Computed values

MgZnO2, Pmc2₁ phase, with 6.25% of O replaced by H (2.6 × 10^21 cm^-3), ordered alloy, periodic array of neutral dopants, site beside 2 Mg and 2 Zn, at the undoped r2SCAN lattice, site symmetry m, no spin-orbit coupling by LAK on r2SCAN geometries (remark: the same calculation in HSE06 missed its lab check; another form is close in energy, and other methods may prefer it) => optical (conductivity) effective mass of electrons in the a direction (undoped host, RBA, same carrier density) 0.587 m0, rigid-band electron optical mass along [010] of the dopant-free host at the same carrier concentration 0.606 m0, optical effective mass along the c axis (undoped host, rigid bands, same electron concentration) 0.596 m0
Al_Mg-doped MgZnO2 (Pmc2_1, 3.12% of Mg sites, 6.6×10^20 cm^-3), ordered alloy, periodic dopants in charge state q = 0, undoped lattice parameters from r2SCAN, w/o SOC by TASK on r2SCAN geometries (remark: the same calculation in HSE06 missed its lab check) => optical (conductivity) effective mass of electrons in the a direction (undoped host, RBA, same carrier density) 0.446 m0, rigid-band electron optical mass along [010] of the dopant-free host at the same carrier concentration 0.473 m0, optical effective mass along the c axis (undoped host, rigid bands, same electron concentration) 0.458 m0
β-Ga2O3 (C2/m) with substitutional I_O at a concentration of 3.2×10²¹ cm⁻³ (5.56% of O sites), neutral-dopant supercell, site adjacent to 3 Ga atoms (1 on tetrahedral sites), cell held at the pristine r2SCAN lattice, spin-orbit coupling omitted by r2SCAN (remark: the same calculation in HSE06 missed its lab check) => optical (conductivity) effective mass of electrons in the a direction (undoped host, RBA, same carrier density) 0.625 m0, rigid-band electron optical mass along [010] of the dopant-free host at the same carrier concentration 0.583 m0, optical mass m*_opt normal to the ab plane (undoped host, rigid bands, same electron concentration) 0.574 m0
MgZnO2, Pmc2₁ phase, with 6.25% of Zn replaced by Nb (1.3 × 10^21 cm^-3), ordered alloy, periodic dopants in charge state q = 0, undoped lattice parameters from r2SCAN, w/o SOC by r2SCAN (remark: the same calculation in HSE06 missed its lab check) => optical (conductivity) effective mass of electrons in the a direction (undoped host, RBA, same carrier density) 0.496 m0, rigid-band electron optical mass along [010] of the dopant-free host at the same carrier concentration 0.516 m0, optical effective mass along the c axis (undoped host, rigid bands, same electron concentration) 0.505 m0